Compound	Space group	Theory	Shortest distance from Li to its first shell of neighbours [Å]	Longest distance from Li to its first shell of neighbours [Å]
Li2Pt7Pd7	Cm, monoclinic	DFT-PBE	2.755	2.802
m-lithium zirconate	-	DFT-PBE	2.057	2.430